Calculated properties

Compound, Space group, Case, Theory, Remark, Conduction-band effective mass [mₑ]
Hf3TiS8, P2/m, -, r2SCAN+D3(BJ), doubtful, 0.79
monoclinic Ga3Se2S, "Cm, #8", "freestanding sheet, 1L nanosheet", LDA, -, 0.17
Cu3In2AlO6, C2/m, -, PBE, -, 0.53
tetragonal GeO, "P4/nmm, #129", "freestanding sheet, 3L", GLLB-SC, -, 0.40
trigonal GaAlAsSb, "P3m1, #156", -, PBE, -, 0.12
Sb2Te3, R-3m, "sheet, 2 layers", LDA, -, 0.08
ZrAsBr, P3m1, "sheet, 1 layer", optB88-vdW, doubtful, 3.56
triclinic Li2BaSrB6S12, "P1, #1", -, PBE, -, 1.71
AsPTe3, C2/m, "sheet, 3 layers", PBE+D3(BJ), -, 0.07
Ge3SiO8, P2/m, -, optB88-vdW, -, 0.26
rhombohedral PbZnS2, "R3m, #160", -, WC, -, 0.29
Ga4Al3InO12, R3, -, PBE, -, 0.28
trigonal Y3LuAl2O9, "P31m, #157", -, PBE, -, 0.41
orthorhombic Rb2Al2As2O7, "Imm2, #44", -, LDA, -, 1.02
cubic K2TaBiO6, "Fm-3m, #225", -, PBE, doubtful: the gap is so narrow that the bands may be inverted, 0.25
cubic Ca3ZnF8, "Pm-3m, #221", -, rSCAN, -, 0.57